| crystal | symmetry | system | method | remark | work function Φ [eV] |
|---|---|---|---|---|---|
| TaNbVW(1 1 0) slab | #216 | 11.2 Å thick film | DFT (LDA) | - | 4.90 |
| PtAg | Pmmn | (010) surface, 4.7 Å film | DFT (PBEsol) | - | 5.36 |
| Ni3Ge(0 0 1) slab | #59 | 8.6 Å thick film | hybrid DFT (HSE06) | - | 4.95 |
| Mg2PdAl | P63/mmc | (0001) surface, 17.2 Å film | DFT (r2SCAN) | - | 3.07 |
| Ca6Zn5Ga(0 1 0) slab | #65 | 22.9 Å thick film | SG4 | - | 3.00 |
| Fe2Co2Ge | - | (0001) film, about 12 Å thick (on the ordered crystal's own axes), with Mn for the outermost Fe | DFT (LDA) | - | 4.17 |
| SrNiCu2 | R3m | (11-20) surface, 10.3 Å film | rVV10 | - | 3.55 |
| CaPdPtGe2(1 0 0) slab | #119 | 8.6 Å thick film | r²SCAN+SOC | - | 4.02 |
| tetra-auricupride (AuCu) | - | (1 0 1) surface, 19.9 Å thick film | DFT (LDA) | - | 5.36 |
| Ta3W4Cr | P4/mmm | (110) surface, 11.1 Å film | DFT (PBEsol) | - | 4.79 |
| Y5PtZn4(1 1 0) slab | #123 | 5.0 Å thick film | r²SCAN+SOC | - | 3.32 |
| Zr2CoNi(0 1 0) slab | #11 | 4.0 Å thick film | TASK | - | 3.49 |
| HfVS2Se2 | - | atomically thin sheet | HSE12 | doubtful: this k-mesh is coarse for a metal | 6.16 |
| V2Pt3(1 1 0) slab | #139 | 7.6 Å thick film | DFT (r2SCAN) | - | 4.94 |
| Co3Ag2Cu2 | I4mm | (100) surface, 4.0 Å film | HISS | - | 3.98 |
| Sc3IrGa2Al3 | - | (10-10)-oriented slab, around 12 Å in thickness, indices relative to the ordered structure's axes, outermost Ga exchanged for In | DFT (PBEsol) | - | 3.82 |